DFT results

CrV3N4 (P-6m2) was studied in GGA-PBE, where its heat of formation equals -1.01 eV atom⁻¹.
Br6MnRu (P312) (double counting: following, kelvin: 600) was studied in PBEsol+DMFT at 600 K, paramagnetic, where its calculated energy gap of the paramagnetic state from dynamical mean-field theory equals 0.0 eV, its maximum single-axis long-lived local moment of the paramagnetic phase from DMFT equals 4.8 Bohr magnetons and its largest single-axis instantaneous local moment from dynamical mean-field theory equals 4.80 Bohr magnetons.
Na3YbF6 (P21/c) was studied in r²SCAN, where its heat of formation equals -3.40 eV atom⁻¹.
Within GGA-PBE, Al2Ni3Y (P6/mmm) is found to have a net magnetization of 0.00 μ_B/atom.
BaBrO4Re (Pmn21) was studied in r²SCAN, where its calculated E_gap equals 3.04 eV.
Within the Bethe-Salpeter equation (on r2SCAN's bands), H4Na2Pd (P4/mmm) is found to have a BSE binding energy of the lowest singlet exciton of 0.483 eV, an E(first bright exciton) − E(S1) of 0.000 meV, a total oscillator strength per unit volume of the lowest-energy bright exciton of 4.19 per nm³ and a polarization-maximized oscillator strength of the lowest bright excitonic transition of 12.6 per nm³.
CsS3Ta (Cmc21) was studied in HSE, where its calculated smallest valence-to-conduction band separation at the same k-point equals 1.13 eV.
Within r2SCAN+rVV10, BaCsNb2Se6 (P-6m2) is found to have a net magnetization of 0.00 μ_B/atom.